alpha-Bi2Pd / GGA-PBEsol / bulk modulus: 67 GPa
FeNi31 in I4/mmm, #139 / r²SCAN / bulk modulus: 219 GPa
B8Ru6Ta7 in P6/m, #175 / r²SCAN+rVV10 / bulk modulus: 316 GPa
B2CaKPt6 in P6/mmm, #191 / r²SCAN+rVV10 / bulk modulus: 167 GPa